Simulation summary

CuCoCr4S8 [F-43m] by HISS -> largest spin moment on one atom 3.026 μB
Al2S2Se [I41md] by WC -> volume 24.1 Å³ per atom
WAl5 [P6322] by rVV10 -> density of states within about 0.4 eV of the Fermi level 0.197 states/eV per atom
MgZn4Te5 [I-4m2], Sb substituting for Te (site 1 of 3), 1 in 25 by r²SCAN -> lattice constant a 4.357 Å, lattice constant c 31.11 Å, mean distance from the doped site to its 4 nearest neighbours 2.582 Å, change in volume per atom -0.105 %
Sn2Te5 [C2/m], (010) surface plane, 10.7 Å film by WC -> ionization energy 4.53 eV
Ir2NiGe4 [C2/m], (001) surface plane, 11.1 Å film by HISS -> density of states within about 0.2 eV of the Fermi level 0.332 states/eV per atom
Ta2Al [I41/amd], neutral Ta vacancy (next to 4 Al and 8 Ta), 24-atom cell by GGA-PBEsol -> density of states within about 0.4 eV of the Fermi level 0.596 states/eV per atom
NbRhCuIn [F-43m], (110) surface plane, 11.1 Å film by HISS -> calculated band gap 0.00 eV